Computed values

GGA-PBEsol run on orthorhombic Ti₂CrSi₆(001) slab (C222, no. 21), 19.3 Å thick layer (remark: doubtful) finished: work function = 3.46 eV
GGA-PBE run on hexagonal nickel nitride(112̄0) slab (P6₃22, no. 182), 11.5 Å thick layer finished: work function = 4.54 eV
r2SCAN+rVV10 run on monoclinic TaMoSe₄ (Cm, no. 8), two-dimensional (2D) nanosheet, 1-layer finished: work function = 5.62 eV
revPBE run on C49 titanium disilicide(001) slab, 5.3 Å thick layer finished: work function = 4.18 eV; vs experiment: TiSi2 (Fddd): work function = 3.95 eV